Simulation summary

[HSE] triclinic InGa2NAs2 (space group P1): theoretical band gap Eg = 0.0 eV
[r²SCAN] orthorhombic Sr2Bi2O5 (space group Pnma), Ge-on-Bi substitution (site 1 of 2), site fraction 1/8: M_tot per cell = 1 Bohr magnetons, largest atomic spin magnetic moment = 0.126 Bohr magnetons
[GGA-PBEsol] cubic TiBi (space group P213): volume per atom = 21 Å³/atom
[GGA-PBEsol] 6H-perovskite Ba3CaRu2O9 (remark: not the ground state): enthalpy of formation = -2.2 eV atom⁻¹